Computed values

- Cr2FeGaN [P4/mmm], neutral Ga-on-Cr antisite, 30-atom cell: DFT (r2SCAN) (remark: doubtful: the cell may not be fully relaxed) density of states N(E) averaged over approximately EF ± 0.4 eV 0.675 states/eV per atom, spin polarization near EF -1.85 %
- Ba2Mg6Ge3 [#157], Sn_Ge defect, site fraction 1/9: hybrid DFT (HSE06) density of states N(E) averaged over approximately EF ± 0.4 eV 0.316 states/eV per atom
- Cu3Au-type MnPt3, Si_Pt defect, site fraction 1/24: DFT (r2SCAN) (remark: doubtful) density of states N(E) averaged over approximately EF ± 0.4 eV 0.545 states/eV per atom
- LaTa4O12 [#229], Sb_Ta defect, site fraction 1/8: DFT (r2SCAN) density of states N(E) averaged over approximately EF ± 0.4 eV 0.373 states/eV per atom
- TaRuCu [#107]: DFT (r2SCAN) density of states N(E) averaged over approximately EF ± 0.4 eV 0.545 states/eV per atom
- Sc4SbTe3 [Cmmm]: r²SCAN+SOC density of states N(E) averaged over approximately EF ± 0.4 eV 0.675 states/eV per atom
- Pt6Pd4Si5 [#5], Ir_Pt defect (site 5 of 6), site fraction 1/12: DFT (r2SCAN) density of states N(E) averaged over approximately EF ± 0.4 eV 0.359 states/eV per atom
- Ti2MnTe6, neutral Ti vacancy in a sheet, 27-atom cell: DFT-PBEsol density of states N(E) averaged over approximately EF ± 0.4 eV 0.567 states/eV per atom, spin polarization near EF -10.80 %, total spin magnetic moment of the cell 7.109 μ_B, maximum local spin moment 2.776 μ_B
- VCo2Ni3 [Cm]: DFT (r2SCAN) (remark: doubtful) density of states N(E) averaged over approximately EF ± 0.4 eV 0.888 states/eV per atom, spin polarization near EF -48.03 %, maximum local spin moment 1.748 μ_B, excess enthalpy over a mechanical mixture of C2/m VNi5 and C2/m VCo5 14.59 meV/atom
- ordered Hf0.5Zr0.5Re2 [#186]: AM05 density of states N(E) averaged over approximately EF ± 0.4 eV 0.901 states/eV per atom
- L12 Ni3Sn [Pm-3m], Ti substituting for Ni, 1 in 24: hybrid DFT (HSE06) density of states N(E) averaged over approximately EF ± 0.4 eV 0.375 states/eV per atom
- InAl5N3P3 [#156], N_i^{0} defect, 48-atom simulation cell: r²SCAN+D3(BJ)+SOC density of states N(E) averaged over approximately EF ± 0.4 eV 0.121 states/eV per atom
- MnNi3 [#194], Fe_Mn defect, site fraction 1/6: r²SCAN+rVV10 density of states N(E) averaged over approximately EF ± 0.4 eV 0.665 states/eV per atom, spin polarization near EF -45.97 %, total spin magnetic moment of the cell 33.41 μ_B, maximum local spin moment 3.609 μ_B
- Ti3TaRu2 [P4/mmm]: hybrid DFT (HSE06) density of states N(E) averaged over approximately EF ± 0.4 eV 0.484 states/eV per atom
- Ti2Cl3Br3 [P-62m], neutral Cl interstitial, 24-atom cell: rev-vdW-DF2 density of states N(E) averaged over approximately EF ± 0.4 eV 0.567 states/eV per atom
- Co4CuSe8 [#216]: OFR2 density of states N(E) averaged over approximately EF ± 0.4 eV 0.569 states/eV per atom
- Ca4Al3Si [#25], V_Ca^{0} defect (next to 5 Al and 2 Si), 32-atom simulation cell: SCAN+rVV10 density of states N(E) averaged over approximately EF ± 0.4 eV 0.561 states/eV per atom
- TiFeP [#189]: hybrid DFT (HSE06) density of states N(E) averaged over approximately EF ± 0.4 eV 0.361 states/eV per atom
- Ca2RhAgN [#123]: DFT (r2SCAN) density of states N(E) averaged over approximately EF ± 0.4 eV 0.358 states/eV per atom
- infinite-layer CaCuO2, Mo_Cu defect, site fraction 1/8: MS-PBEl density of states N(E) averaged over approximately EF ± 0.4 eV 0.252 states/eV per atom
- ordered Hf2Se0.5S0.5 [#38]: DFT (r2SCAN) density of states N(E) averaged over approximately EF ± 0.4 eV 0.423 states/eV per atom
- Zr2Pt3PdSi4 [#115]: hybrid DFT (HSE06) density of states N(E) averaged over approximately EF ± 0.4 eV 0.272 states/eV per atom
- LaPtSi2 [Cmcm]: rev-vdW-DF2 density of states N(E) averaged over approximately EF ± 0.4 eV 0.373 states/eV per atom
- Mg12AuIn3 [#123], Pb_In defect (site 1 of 2), site fraction 1/6: TM density of states N(E) averaged over approximately EF ± 0.4 eV 0.419 states/eV per atom